Calculated properties

According to ωB97X-D3(BJ), gaseous MoCpCl(CO)3 (name: tricarbonylchloro(cyclopentadienyl)molybdenum) has a largest C-Mo-Cl angle of 136 degrees, a smallest C-Mo-Cp angle of 113 degrees, a largest C-Mo-Cp angle of 125 degrees and a Cl-Mo-Cp angle of 111 degrees.
According to r²SCAN, an In atom (neighbours O at 2.06, 2.13, 2.17, 2.19, 2.21 and 2.43 Å; nearest metal Ga at 3.02 Å; 4.19 Å from the defect) at an O vacancy (charge +1; the missing O was bonded to 1 Ga and 3 Zn; nearest metals Ga at 1.6 Å, Zn at 2.0 Å, Zn at 2.7 Å, Zn at 2.8 Å and Ga at 3.6 Å) in amorphous InGaZnO4 (remark: not checked against measurements; a learned potential made the glass; this method's Ga and In couplings were 30 to 70% too small in two measured radicals; the isotropic part lacks core polarization; this form is never the stable one in HSE06) has an isotropic ¹¹⁵In hyperfine coupling of 24.4 MHz, a principal ¹¹⁵In hyperfine value (smallest in size) of 23.0 MHz, a principal ¹¹⁵In hyperfine value (middle in size) of 23.7 MHz and a principal ¹¹⁵In hyperfine value (largest in size) of 26.5 MHz.